DFT results

[DFT-r2SCAN] (001) WV3O10 surface (No. 6): adsorption energy of whole H2 in r2SCAN = -0.12 eV
[r2SCAN+rVV10] Ir8K5B8 (No. 139): density = 7.16 g/cm³, energy above competing phases = 3 meV/atom, cohesive energy = 5.77 eV/atom, states at Fermi level = 0.26 per eV per atom
[DFT-r2SCAN] Fe7Co4Ga (P-1), interstitial H: binding energy of one added H atom = -0.44 eV, volume that one added H atom takes up = 3.1 Å³, change of the cell's net moment with one H atom added = -0.02 μB, net moment lost on adding one H atom = 0.02 μB
[r2SCAN+U] Zn2Fe3(SeO4)6 (P-1), (001) surface, on: cation: adsorption energy of H2O on a metal or metalloid ion = -0.83 eV, adsorption energy of NH3 on a metal or metalloid ion = -1.19 eV, adsorption energy of H2O on a metal or metalloid ion less that of NH3 = 0.36 eV